RPBE//rev-vdW-DF2 gives Co(CO)3(NO) on the Co/Si-terminated (100) surface of CoSi at an initial I coverage of 4.3 atoms nm⁻² (periodic surface cell of 1.17 square nanometres) (remark: the same calculation in rev-vdW-DF2 missed its lab check on clean surfaces; the surface itself rearranges; an adsorbed state may be short-lived) a ΔE_ads (negative for stable adsorption) of 0.82 eV.

PBEsol on HSE06 geometries predicts that Os substituting for Ga (OsGa) in zinc-blende gallium phosphide (F-43m, no. 216) (charge 0, spin 1/2, about C3v symmetry, nucleus: Os with 4 P at 2.27 to 2.30 Å, part of the defect and with the most spin) (remark: transition-metal guests' couplings missed their lab check; much of the isotropic part may be the PAW potential's error; the PAW potential made test molecules' isotropic parts too large; the orbital term is left out, and may be large; the isotropic part lacks core polarization) has an isotropic hyperfine interaction constant for the osmium-189 nucleus of -29.6 MHz.

HSE06 gives C on O's site with added H near the interface of amorphous Al2O3 on amorphous InGaZn4O7 (1.9 Å into the amorphous InGaZn4O7 from interface 1) (remark: one site in one model; the passivant doesn't stay bonded at the defect) a net spin moment of the cell at charge +4 of 1 Bohr magnetons and a maximum Hirshfeld spin moment on a single atom (C), charge state +4 of 0.33 Bohr magnetons.

LAK on r2SCAN geometries gives an O atom (neighbours Ga at 1.89 Å (which has 4 O), Zn at 1.94 Å (4 O), Zn at 2.05 Å (4 O), Zn at 2.16 Å (4 O); 2.61 Å from the defect) at interstitial H (charge -1; as H on metal; nearest metals Zn at 1.7 Å, Zn at 2.0 Å, Zn at 2.4 Å, Zn at 2.5 Å and Zn at 2.9 Å) in amorphous ternary oxide containing gallium and zinc in a mole ratio of 1 to 5 (remark: such values missed their lab check; a learned potential made the glass; usually not the lowest form at this charge) a ¹⁷O quadrupolar coupling constant C_Q of -3.67 MHz and an electric field gradient asymmetry parameter of 0.77.

harmonic transition-state theory on RPBE//rev-vdW-DF2 predicts that NH3* + F* -> NH2* + HF* on Al/Cu-terminated θ CuAl2 (101) (remark: a lower minimum lies just before the saddle) has a log10 of the forward rate constant in site⁻¹ s⁻¹ at 200 °C and unit coverages of -1.3, a log10 of the forward rate constant in site⁻¹ s⁻¹ at 300 °C and unit coverages of 1.1 and a log10 of the forward rate constant in site⁻¹ s⁻¹ at 400 °C and unit coverages of 2.8.

HSE06 gives Pt substituting for Ga (PtGa) in CuAu-type InGaAs2 (chemically ordered alloy, most stable configuration at every charge state) (remark: not checked against measurements) a lowest principal value of the defect elastic dipole, q = -1, Fermi energy at the valence-band maximum (expansion positive) of -6.7 eV, a median eigenvalue of P_ij for q = -1 and E_F = E_v (positive = lattice expansion) of 1.0 eV and a maximum eigenvalue of the elastic dipole tensor P_ij for q = -1 and E_F = E_VBM (positive = expansive) of 1.0 eV.

RPBE on r2SCAN+rVV10 geometries gives a short-circuited LaNiO3(001)/HfO2(001)/LaNiO3(001) capacitor with a polar Pca2_1 film and LaO-terminated electrodes (8 metal-cation planes, cubic perovskite LaNiO3 coherently strained to the film, abrupt and single-domain, polarization relative to the cubic fluorite phase) (remark: the same calculation in HSE06 missed its lab check; the electrode is strained by up to 6.6%; an electrode reconstructed) an electron SBH at the interface on the tail side of the polarization vector of 3.12 eV, a Schottky barrier for electrons Φ_Bn (P toward the contact) of 2.80 eV, a φ_Bp at the interface where P points from the electrode into the film of 1.40 eV and a hole injection barrier at the electrode to which the polarization points of 1.72 eV.

transition-state theory on rev-vdW-DF2//r2SCAN+rVV10 gives the reaction O-Co(C5H5)* + H2O → O-Co(OH)* + CpH (co-reactant's ligand exchange; following O-H* + CoCp2 → O-Co(C5H5)* + CpH; the grafted Co is bonded to one O and two OH of the surface) on hydroxylated α-Al2O3(0001), with 15.3 bridging OH per nm² (1.37 nm² cell) (remark: r2SCAN+rVV10 missed its lab check on barriers; a higher saddle may lie on the way; the products lie above the transition state; the reference surface isn't in its lowest form; the reference surface relaxed to a lower form; the surface rearranged as it relaxed) a log10 k (s⁻¹) for barrier crossing from the adsorbed state, 300 °C of 2.7 and a log10 k (s⁻¹) for barrier crossing from the adsorbed state, 400 °C of 4.2.